Simulation summary

## gas-phase reaction RhCp(CO)2 + NH3 → Rh(NH2)(CO)2 + CpH
transition-state theory on ωB97M(2)//PBE0-D3(BJ) results
remark: not checked against measurements; the saddle lies below the separated products; the barrier from the reactants' complex may be much higher
log10(k′/s⁻¹), with k′ the pseudo-first-order rate constant at 100 Pa co-reactant and 200 °C: -14.3
log10(k′/s⁻¹), with k′ the pseudo-first-order rate constant at 100 Pa co-reactant and 300 °C: -10.7
log10(k′/s⁻¹), with k′ the pseudo-first-order rate constant at 100 Pa co-reactant and 400 °C: -8.8

## the gas-phase reaction Mo(OMe)6 + NH3 → Mo(NH2)(OMe)5 + MeOH
transition-state theory on PBE0-D3(BJ) results
remark: not checked against measurements; the barrier from the reactants' complex may be much higher
log10(k′/s⁻¹), with k′ the pseudo-first-order rate constant at 100 Pa co-reactant and 200 °C: -8.1
log10(k′/s⁻¹), with k′ the pseudo-first-order rate constant at 100 Pa co-reactant and 300 °C: -6.4
log10(k′/s⁻¹), with k′ the pseudo-first-order rate constant at 100 Pa co-reactant and 400 °C: -5.2

## gas-phase reaction POCl3 + HF → POFCl2 + HCl
transition-state theory on r²SCAN-D4//PBE0-D3(BJ) results
remark: not checked against measurements; the barrier from the reactants' complex may be much higher
log10(k′/s⁻¹), with k′ the pseudo-first-order rate constant at 100 Pa co-reactant and 200 °C: -15.7
log10(k′/s⁻¹), with k′ the pseudo-first-order rate constant at 100 Pa co-reactant and 300 °C: -12.4
log10(k′/s⁻¹), with k′ the pseudo-first-order rate constant at 100 Pa co-reactant and 400 °C: -10.0

## gas-phase reaction Ru(acac)3 + H2 → RuH(acac)2 + Hacac, acac: acetylacetonato
transition-state theory on ωB97M-V//PBE0-D3(BJ) results
remark: not checked against measurements; oxidative addition wasn't searched
log10(k′/s⁻¹), with k′ the pseudo-first-order rate constant at 100 Pa co-reactant and 200 °C: -7.9
log10(k′/s⁻¹), with k′ the pseudo-first-order rate constant at 100 Pa co-reactant and 300 °C: -5.8
log10(k′/s⁻¹), with k′ the pseudo-first-order rate constant at 100 Pa co-reactant and 400 °C: -4.3